Computed values

[all-electron r2SCAN ΔSCF on r2SCAN+rVV10 geometries] gaseous dichlorodioxotungsten (WO2Cl2), W atom (bonded to 2 O and 2 Cl), gas phase, single molecule (remark: its lab check passed, but lacked some of these elements; less sure for a transition metal in a compound): core-level W 4f7/2 binding-energy shift (relative to W bonded to 6 F in gaseous WF6) = -3.40 eV
[RPBE ΔSCF on r2SCAN+rVV10 geometries] clean Rh(111) surface, W atom (bonded to O and 4 Cl, and to 2 Rh of the surface) of intact adsorbed WOCl4, coverage 1.01 × 10¹⁴ cm⁻² (remark: not checked against measurements; partly dissociated, with a bond stretched by over 18%; at best metastable, as a reacted form is lower; less sure for a transition metal in a compound): core-level W 4f7/2 binding-energy shift (relative to W bonded to O and 4 Cl in gaseous WOCl4, after adding the adsorbate-free surface's work function) = -4.51 eV
[RPBE ΔSCF on r2SCAN+rVV10 geometries] bare Ti(0001), W atom (in Cl4W; bonded to 4 Cl, and to 5 Ti of the surface) of the adsorbed product of the step WCl5 → WCl4* + Cl*, coverage 0.84 per nm² (remark: not checked against measurements; the product may have lower forms; less sure for a transition metal in a compound): core-level W 4f7/2 binding-energy shift (relative to W bonded to 6 F in gaseous WF6, after adding the adsorbate-free surface's work function) = -9.62 eV
[r2SCAN ΔSCF on r2SCAN+rVV10 geometries] bare C54-TiSi2(001), W atom (in Cl3W; bonded to 3 Cl, and to 2 Si and 2 Ti of the surface) of reacted WCl6 (split into Cl3W (on Si and Ti) and 3 × Cl (on Ti)), coverage 0.64 per nm² (remark: not checked against measurements; the thin slab distorts; the surface is metastable, as it has a lower form; other products may be lower; less sure for a transition metal in a compound): core-level W 4f7/2 binding-energy shift (relative to W bonded to 6 Cl in gaseous WCl6, after adding the adsorbate-free surface's work function) = -7.96 eV, initial-state part of the W 4f7/2 shift (relative to W bonded to 6 Cl in gaseous WCl6, after adding the adsorbate-free surface's work function) = -4.99 eV, final-state (screening) part of the W 4f7/2 shift (relative to W bonded to 6 Cl in gaseous WCl6, after adding the adsorbate-free surface's work function) = -2.97 eV
[PBEsol ΔSCF on r2SCAN+rVV10 geometries] bare β-Si3N4(0001), W atom (bonded to 4 N, and to 3 N of the surface) of intact adsorbed W(NtBu)2(NMe2)2, coverage 0.67 per nm² (remark: not checked against measurements; the surface is metastable, as it has a lower form; partly dissociated, with a bond stretched by over 18%; less sure, as electrons probably drifted into a level that the hole pulls down; less sure for a transition metal in a compound): core-level W 4f7/2 binding-energy shift (relative to W bonded to 4 N in gaseous W(NtBu)2(NMe2)2) = 1.84 eV
[RPBE ΔSCF on r2SCAN+rVV10 geometries] clean Co(0001) surface, W atom (in F4W; bonded to 4 F, and to Co of the surface) of the adsorbed product of the step WF5* → WF4* + F* (earlier: WF6 dissociates at its bond to F), coverage 1.19 × 10¹⁴ cm⁻² (remark: not checked against measurements; the product may have lower forms; less sure for a transition metal in a compound): core-level W 4f7/2 binding-energy shift (relative to W bonded to 6 F in gaseous WF6, after adding the adsorbate-free surface's work function) = -6.87 eV
[r2SCAN ΔSCF on r2SCAN+rVV10 geometries] bare (110) face of InP, W atom (in F5W; bonded to 5 F, and to P of the surface) of the adsorbed product of the step WF6 → WF5* + F*, coverage 0.68 × 10¹⁴ cm⁻² (remark: not checked against measurements; the product may have lower forms; less sure, as electrons probably drifted into a level that the hole pulls down; less sure for a transition metal in a compound): core-level W 4f7/2 binding-energy shift (relative to W bonded to 6 F in gaseous WF6) = -5.57 eV, final-state (screening) part of the W 4f7/2 shift (relative to W bonded to 6 F in gaseous WF6) = -4.08 eV